Computed values

Si$_{0.5}$Ge$_{0.5}$(100)-(2×1), with one H on each dimer atom, etch step (*Ge)2(*SiH)GeF + HF(g) + H2O(g) → (*Ge)2GeF2 + *SiH2 + H2O(g) (HF breaking the Ge-Si dimer bond, with H2O as the proton's relay), 1.22 nm² slab cell | rev-vdW-DF2//r2SCAN+rVV10 (remark: r2SCAN+rVV10 missed its lab check on barriers; one random arrangement of the alloy) | E(TS) − E(adsorbed state) 1.45 eV | relative energy of the transition state, with the separated reactants as zero 0.54 eV | energy barrier of the back reaction from the adsorbed products 1.50 eV
ZrO$_{2}$ (polar orthorhombic, Pca2_1) co-doped with Y on 3.12% and Ga on 3.12% of cation sites, with charge-compensating vacancies on 1.56% of the O sublattice, at zero stress, single quasirandom Zr$_{30}$YGaO$_{63}$ supercell without domain walls, tensor axes: 1 long axis, 3 along P (P = 0 in fluorite) | LDA (remark: not checked against measurements) | piezoelectric tensor component e$_{33}$ -1.38 C/m² | piezoelectric tensor component e$_{31}$ -0.29 C/m² | piezoelectric tensor component e$_{32}$ -1.48 C/m² | piezoelectric tensor component e$_{15}$ 0.01 C/m² | piezoelectric tensor component e$_{24}$ 0.91 C/m²
Ge-I, Cl in an interstitial position (Cl$_{\mathrm{i}}$), most stable configuration on the diffusion path | DD-r2SCAN (remark: a rival form or path lies close; the same calculation in r2SCAN missed its lab check) | charge-state +1 relaxation volume, Fermi level pinned to the valence band edge 28.0 Å³ | relaxation volume (charge state +1, electron reservoir at the CBM) 35.7 Å³
vitreous CaMgSi$_{2}$O$_{6}$, reaction Mg-O + H2O → Mg-OH + H-O of one molecule with one Mg-O bond, at one 1.91 Å bond picked as typical, with the attacked Mg bonded to 4 O, and the leaving O to 1 Si, 1 Mg and 1 Ca at angles of 98° and 142° to the bond | rev-vdW-DF2 on r2SCAN+rVV10 geometries (remark: barely checked against measurements; a learned potential made the glass; other bonds change too; probably about 0.2 eV too low, to judge by coupled cluster on molecules; the search is unsure in glasses with a metal; the attacked bond doesn't fully break) | transition-state energy relative to the gas-phase molecule and pristine glass 1.37 eV
Mo3Si in Pm-3n, antisite disorder, long-range order parameter 0.89, where 1 is ordered and 0 random | GGA-PBEsol | ρ 9.14 g/cm³ | volume change relative to the perfect crystal with the same number of lattice sites (uncertainty at least 0.5 percentage points) 0.6 %
cubic Y$_{2}$O$_{3}$ in No. 206, migration of the As interstitial, path: the lowest for long-range travel, charge -1 | HSE06 (remark: not checked against measurements) | migration energy 1.19 eV
Al in Fm-3m, step along [010] on the (100) surface, unreconstructed, one layer high, from the vicinal (301) surface with terraces 6.0 Å wide | GGA-PBEsol | E$_{step}$(unrelaxed) − E$_{step}$(relaxed) per step period 45 meV | total coordination deficit per step period relative to the terraces (r$_{cut}$ = 3.41 Å) 2 | step-edge repeat length 4.02 Å | height difference between adjacent terraces 2.01 Å
bare Ru(0001), reaction Hf(MeCp)2Me(OMe) → C14H19HfO* + H* (by C-H scission; Hf(MeCp)2Me(OMe) = methoxo(methyl)bis(methylcyclopentadienyl)hafnium) at a full inhibitor layer of trimethoxy(propyl)silane (bound by Si(nPr)(OMe)3 → SiC6H15O3* + ½ H2; 1.9 per nm²), 1.57 nm² cell, gas at 10 Pa | transition-state theory on optB88-vdW//r2SCAN+rVV10 (remark: not checked against measurements; with estimated vibrations) | k$_{B}$ T² d ln k/dT for the reaction from the adsorbed state at 250 °C 2.09 eV | log10 of the first-order rate constant for reaction of the adsorbed species, in s⁻¹, at 250 °C -9.6 | lg of the reactive collision probability at the surface at 250 °C -19.8